formula & symmetry & case & theory & result \\
\hline
orthorhombic SrNb$_8$O$_{14}$ & Pbam & temperature: 600 & Boltzmann equation in r2SCAN & direction-averaged lattice contribution to the thermal conductivity at 600 K from Boltzmann transport theory at the r2SCAN level 2.08 W/mK; 600 K lattice thermal conductivity (LTC) in the lowest-κ direction from r2SCAN Boltzmann transport calculations 1.73 W/mK; lattice thermal conductivity anisotropy ratio κ$_{max}$/κ$_{min}$ at 600 K (BTE, r2SCAN) 1.59; average phonon linewidth-to-frequency ratio at 600 K from the Boltzmann transport equation with r2SCAN 3.90 %; coherence fraction κ$_C$/(κ$_P$ + κ$_C$) at 600 K from r2SCAN BTE calculations 35.28 % \\
chalcopyrite zinc silicon diarsenide & - & temperature: 600 & Boltzmann equation in r2SCAN & direction-averaged lattice contribution to the thermal conductivity at 600 K from Boltzmann transport theory at the r2SCAN level 9.85 W/mK; 600 K lattice thermal conductivity (LTC) in the lowest-κ direction from r2SCAN Boltzmann transport calculations 9.29 W/mK; lattice thermal conductivity anisotropy ratio κ$_{max}$/κ$_{min}$ at 600 K (BTE, r2SCAN) 1.09; average phonon linewidth-to-frequency ratio at 600 K from the Boltzmann transport equation with r2SCAN 1.16 % \\
rhombohedral Mg$_3$Ga$_2$S$_6$ & R3 & temperature: 600 & Boltzmann equation in r2SCAN & direction-averaged lattice contribution to the thermal conductivity at 600 K from Boltzmann transport theory at the r2SCAN level 2.95 W/mK; 600 K lattice thermal conductivity (LTC) in the lowest-κ direction from r2SCAN Boltzmann transport calculations 2.95 W/mK; lattice thermal conductivity anisotropy ratio κ$_{max}$/κ$_{min}$ at 600 K (BTE, r2SCAN) 1.00; average phonon linewidth-to-frequency ratio at 600 K from the Boltzmann transport equation with r2SCAN 3.20 %; coherence fraction κ$_C$/(κ$_P$ + κ$_C$) at 600 K from r2SCAN BTE calculations 8.53 % \\